First-principles data

Calculations on HfPdCuGa (F-43m) with PET-OMAD-S (machine-learned potential) yield a bulk modulus of 146 GPa. Calculations on a neutral interstitial nitrogen atom (N_i) in orthorhombic UPd5Al2 (No. 69) (32-atom supercell) with HSE06 yield a density of states within about 0.4 eV of the Fermi level of 0.261 states/eV per atom, a spin polarisation near the Fermi level of 2.52 %, a net spin moment of the cell of 8.751 μB and a largest spin moment on one atom of 1.902 μB.